the Ru(C6H6)···NH3 precursor complex on the gas-phase oxidative-addition pathway to RuH(C6H6)(NH2) (triplet) was studied in ωB97X-D3(BJ) (ωB97X-V for some structures), where its S_rel (298 K, 1 bar, separated reactants as zero) equals -104.1 J/(mol K).
Within HSE06-D3(BJ)//r²SCAN+rVV10, the etch step (*O)3Si(SH) + H2O(g) → (*O)2Si(OH)(SH) + *OH (H2O breaking the Si-O back bond) on hydroxylated α-cristobalite SiO2(101) (4.9 OH/nm², single silanols) (1.63 nm² cell) is found to have a calculated E_gap (thin slab, incl. surface states, before reaction) of 6.45 eV, a slab HOMO energy vs. vacuum before the reaction step of -7.90 eV, a vacuum-aligned LUMO level of the starting slab of -1.45 eV, a calculated electronic band gap of the thin slab in the transition structure, with surface states included of 6.16 eV and a calculated energy gap Eg of the thin slab with its surface states after reaction, before product desorption of 6.45 eV.